Computed values

## gas-phase reaction AlHBr2 → AlHBr + Br
a collision-limit estimate on CCSD(T)//PBE0-D3(BJ) with Lindemann falloff results
remark: not checked against measurements
log10 of the upper limit to the rate constant in s⁻¹ at 300 °C in 100 Pa of N₂: -25.2